DFT-HSE06 predicts that monoclinic Al3Ga3S6TeSe2 (space group Cm, monoclinic) has a calculated energy band gap of 1.6 eV.
DFT-r2SCAN gives monoclinic Ca2AuZn3 (space group Cm, monoclinic) a calculated energy band gap of 0.0 eV.
DFT-HSE06 predicts that the (110) surface plane of cubic TaRhCuGa (space group F-43m, cubic) (10.8 Å thick layer) has a calculated energy band gap of 0.0 eV.
DFT-PBEsol gives orthorhombic Mg4Cd2Y3Ag3 (space group Imm2, orthorhombic) a calculated energy band gap of 0.0 eV.
DFT-r2SCAN predicts that tetragonal TiNb3C2N2 (space group I4/mmm, tetragonal) has a calculated energy band gap of 0.0 eV.
DFT-HSE06 gives the (110) surface plane of monoclinic NaLiZnSe2 (space group C2/m, monoclinic) (7.6 Å thick layer) a calculated energy band gap of 3.2 eV.
WC predicts that a film, in (110) orientation, of Mg3RhCu2 (around 9 angstroms thick, outermost magnesium swapped out for zinc) has a calculated energy band gap of 0.0 eV.
DFT-HSE06 gives NdSeF (space group P4/nmm) a calculated energy band gap of 1.7 eV.
DFT-HSE06 gives the (11-20) surface of BaIrAlO6 (space group P312) (10.1 Å film) a calculated energy band gap of 1.1 eV.
DD-r2SCANH gives triclinic Zn3AsPO8 (space group P1, triclinic) a calculated energy band gap of 6.2 eV.
DFT (LDA) predicts that hexagonal Ge5Si (space group P-62m, hexagonal) has a calculated energy band gap of 0.0 eV.
DFT-HSE06 gives a film, in (11-20) orientation, of HfAgZn (around 9 angstroms thick, outermost silver swapped out for indium) a calculated energy band gap of 0.0 eV.
WC gives tetragonal CuAgB2Se4 (space group I-4, tetragonal) a calculated energy band gap of 1.6 eV.
DFT-HSE06 predicts that the (100) surface plane of orthorhombic ScAlTa2O8 (space group Cmmm, orthorhombic) (9.7 Å thick layer) has a calculated energy band gap of 1.6 eV.
DFT-HSE06 gives the (101) surface plane of tetragonal Mg3PtAu2 (space group P4/mmm, tetragonal) (6.0 Å thick layer) a calculated energy band gap of 0.0 eV.
optB88-vdW gives BaMnAl3 (space group Pm-3m) a calculated energy band gap of 0.0 eV.